DFT results

Task: estimate the r2SCAN+rVV10 result for Au1 Ga1 S4 Ti1 [C2/m].
Answer: volume 21.4 Å³/atom

Task: estimate the SCAN result for Cs1 K1 Te1 [P63].
Answer: volume 45.5 Å³/atom

Q: What does r²SCAN give for NaLiHgO2 [P4/nmm]?
A: The volume is 17.2 Å³/atom.

Q: What does r²SCAN give for Bi1 Ge1 Ta6 [P-1]?
A: The volume is 19.5 Å³/atom.